Simulation summary

[r2SCAN] a-InGaZnO4 at a low density of 5.24 g/cm³, In atom (with a share of the trapped electrons; neighbours O at 2.27, 2.41 and 2.46 Å; nearest metal Ga at 3.30 Å; 2.51 Å from the defect) at interstitial H (charge -1; as a hydroxyl; nearest metals Zn at 2.5 Å, In at 2.5 Å, In at 2.6 Å, Zn at 2.6 Å and In at 3.6 Å) (remark: not checked against measurements; a learned potential made the glass; metals trap two of the electrons, and in HSE06 such forms are almost never as stable as charge +1; includes a lasting rearrangement of the glass; without the cell's charged background, about 0.2 eV higher per unit of positive charge; with the core hole its sign may differ): initial-state chemical shift of the In 1s binding energy from its mean in the defect-free film = 0.18 eV, initial-state In 1s core-level binding energy shift relative to the same atom in the defect-free structure = 0.17 eV